Simulation summary

When Li₄Zn₂F₉ (P3̄c1) is calculated with r2SCAN meta-GGA, the Bader partial charge averaged over Li sites is 0.92 e, the Bader partial charge averaged over Zn sites is 1.61 e and the Bader partial charge averaged over F sites is -0.77 e.

When Ca₂PdSn₈ (P4/mmm) is calculated with r2SCAN meta-GGA, the Bader partial charge averaged over Ca sites is 1.34 e, the Bader partial charge averaged over Pd sites is -0.71 e and the Bader partial charge averaged over Sn sites is -0.25 e.

When Fr₂CO₃·3H₂O (P2/c) is calculated with r2SCAN meta-GGA, the Bader partial charge averaged over Fr sites is 0.92 e, the Bader partial charge averaged over H sites is 0.62 e, the Bader partial charge averaged over C sites is 2.31 e and the Bader partial charge averaged over O sites is -1.31 e.

We ran r2SCAN meta-GGA on ordered Hf₀.₅Zr₀.₅Ta₂ (F4̄3m) and found that its Bader partial charge averaged over Hf sites is 1.22 e, its Bader partial charge averaged over Zr sites is 1.27 e and its Bader partial charge averaged over Ta sites is -0.62 e.

When CdSn4(PO4)6 (R-3) is calculated with r2SCAN meta-GGA, the Bader partial charge averaged over Cd sites is 1.48 e, the Bader partial charge averaged over Sn sites is 2.78 e, the Bader partial charge averaged over P sites is 3.91 e and the Bader partial charge averaged over O sites is -1.50 e.

When BiTi₄S₈ (C2) is calculated with r2SCAN meta-GGA, the Bader partial charge averaged over Bi sites is 1.51 e, the Bader partial charge averaged over Ti sites is 1.75 e and the Bader partial charge averaged over S sites is -1.06 e.

When Sc4Ga5Si2 (P2/m) is calculated with r2SCAN meta-GGA, the Bader partial charge averaged over Sc sites is 1.49 e, the Bader partial charge averaged over Ga sites is -0.73 e and the Bader partial charge averaged over Si sites is -1.15 e.

When Pd₃BiTe (P2/m) is calculated with r2SCAN meta-GGA, the Bader partial charge averaged over Pd sites is -0.21 e, the Bader partial charge averaged over Bi sites is 0.55 e and the Bader partial charge averaged over Te sites is 0.07 e.